Computed values

[Meep, on r2SCAN+U with the gap of HSE06] rhombohedral perovskite LaCuO3, gap: HSE06, wavelength: 400, period: 110, width: 33, height: 164: extinction ratio of the wire grid at 400 nm = 27.8 dB, optical transmission through the wire-grid polarizer (WGP) at 400 nm = 66 %